First-principles data

Crystal & Space group & Case & Theory & Result \\
\hline
Mn3RuSi4 & R3 & double counting: fixed, bands: r2scan, kelvin: 600 & r2SCAN+DMFT at 600 K with a fixed double counting, paramagnetic & DMFT bandgap Eg in the PM phase 0.0 eV; largest long-lived local moment along one axis in paramagnetic DMFT 0.69 μ_B; largest unscreened (instantaneous) local moment along one axis within DMFT 1.96 μ_B \\
Cr3GeC & Cmcm & double counting: fixed, bands: pbesol, kelvin: 600 & PBEsol+DMFT at 600 K with a fixed double counting, paramagnetic & DMFT bandgap Eg in the PM phase 0.0 eV; DFT+DMFT mass enhancement factor 2.10; DMFT electronic specific heat coefficient per formula unit 32.6 mJ/(mol K²); largest long-lived local moment along one axis in paramagnetic DMFT 1.20 μ_B; largest unscreened (instantaneous) local moment along one axis within DMFT 2.31 μ_B \\
Fe2Co3In & P-3m1 & double counting: fixed, bands: pbesol, kelvin: 600 & PBEsol+DMFT at 600 K with a fixed double counting, paramagnetic & DMFT bandgap Eg in the PM phase 0.0 eV; largest long-lived local moment along one axis in paramagnetic DMFT 2.58 μ_B; largest unscreened (instantaneous) local moment along one axis within DMFT 2.79 μ_B \\
Sc2Mn3Fe & P6_3/mmc & double counting: fixed, bands: pbesol, kelvin: 600 & PBEsol+DMFT at 600 K with a fixed double counting, paramagnetic & DMFT bandgap Eg in the PM phase 0.0 eV; DFT+DMFT mass enhancement factor 1.59; DMFT electronic specific heat coefficient per formula unit 39.3 mJ/(mol K²); largest long-lived local moment along one axis in paramagnetic DMFT 0.53 μ_B; largest unscreened (instantaneous) local moment along one axis within DMFT 2.10 μ_B \\
Hf3Ti2Co2Pd13 & C2/m & - & PBEsol+DMFT at 600 K with a fixed double counting, paramagnetic & DMFT bandgap Eg in the PM phase 0.0 eV; DFT+DMFT mass enhancement factor 1.82; DMFT electronic specific heat coefficient per formula unit 45.7 mJ/(mol K²); largest unscreened (instantaneous) local moment along one axis within DMFT 1.61 μ_B; largest long-lived local moment along one axis in paramagnetic DMFT 0.69 μ_B \\
V3O4 & I41md & double counting: following, kelvin: 600 & PBEsol+DMFT at 600 K, paramagnetic & DMFT bandgap Eg in the PM phase 0.0 eV; largest long-lived local moment along one axis in paramagnetic DMFT 2.30 μ_B; largest unscreened (instantaneous) local moment along one axis within DMFT 2.52 μ_B \\
YMnCoSi2 & P4/nmm & double counting: fixed, bands: pbesol, kelvin: 600 & PBEsol+DMFT at 600 K with a fixed double counting, paramagnetic & DMFT bandgap Eg in the PM phase 0.0 eV; DMFT persistent local moment 2.54 μ_B; equal-time local moment from DMFT 3 μ_B \\
Cr2Mn3H5 & C2/m & double counting: fixed, bands: r2scan, kelvin: 600 & r2SCAN+DMFT at 600 K with a fixed double counting, paramagnetic & DMFT bandgap Eg in the PM phase 0.0 eV; largest long-lived local moment along one axis in paramagnetic DMFT 1.25 μ_B; largest unscreened (instantaneous) local moment along one axis within DMFT 2.36 μ_B \\